Simulation summary

Compound  Space group  Functional  Result
LaAuOSe  Cmme  r2SCAN  quadrupole coupling size (Au) 401 MHz; highest NQR line (Au) 211 MHz
trigonal K₂IrAgH₆  P3̄m1, no. 164  r2SCAN  quadrupole coupling size (Ir) 196 MHz; highest NQR line (Ir) 97.8 MHz
Ba2OsO5(OH)  Cm  r2SCAN  quadrupole coupling size (Os) 466 MHz; highest NQR line (Os) 258 MHz
monoclinic CuAu₂F₆  C2/c, no. 15  r2SCAN  quadrupole coupling size (Au) 334 MHz; highest NQR line (Au) 182 MHz
B19 TiAu  -  r2SCAN  quadrupole coupling size (Au) 196 MHz; highest NQR line (Au) 98.5 MHz
monoclinic AuIrBr₄  C2/c, no. 15  r2SCAN+rVV10  quadrupole coupling size (Ir) 104 MHz; highest NQR line (Ir) 52.1 MHz
trigonal BaHgUBr₆  P3̄1c, no. 163  r2SCAN+rVV10  quadrupole coupling size (Hg) 12.8 MHz; highest NQR line (Hg) 6.42 MHz
CuAuBi  P-3m1  r2SCAN+rVV10  quadrupole coupling size (Au) 117 MHz; highest NQR line (Au) 58.4 MHz
LaHfIr2Al  I-4m2  r2SCAN  quadrupole coupling size (Hf) 1079 MHz; highest NQR line (Hf) 231 MHz; field gradient Vzz (Ir) -29.8 ×10²¹ V/m²; field gradient's asymmetry (Ir) 0.77; quadrupole coupling size (Ir) 588 MHz; highest NQR line (Ir) 322 MHz
In2IrO6  Pnnm  r2SCAN  quadrupole coupling size (Ir) 436 MHz; highest NQR line (Ir) 218 MHz
orthorhombic MgHgSnS₄  Imma, no. 74  r2SCAN  quadrupole coupling size (Hg) 189 MHz; highest NQR line (Hg) 98.0 MHz
Ac2CdOsO8  P-1  r2SCAN  quadrupole coupling size (Os) 210 MHz; highest NQR line (Os) 115 MHz
tetragonal LaIrPH  P4/nmm, no. 129  r2SCAN  quadrupole coupling size (Ir) 167 MHz; highest NQR line (Ir) 83.5 MHz
tetragonal GdOs₂GeSi  I4mm, no. 107  r2SCAN  quadrupole coupling size (Os) 344 MHz; highest NQR line (Os) 181 MHz
LaIrP2  R-3m  r2SCAN  quadrupole coupling size (Ir) 145 MHz; highest NQR line (Ir) 72.6 MHz
orthorhombic Ba₄Ti₂IrO₁₀  Cmce, no. 64  r2SCAN  quadrupole coupling size (Ir) 578 MHz; highest NQR line (Ir) 313 MHz